First-principles data

Q: What does r²SCAN with HSE06 band edges give for a NiSb contact on BeTe(110) (remark: this method failed a lab check: a barrier's change between two contacts on one III–V crystal; this method failed a lab check: a barrier's change between two nitrides or other such compounds on Si or Ge)?
A: The electron injection barrier is 1.76 eV and the hole injection barrier is 0.65 eV.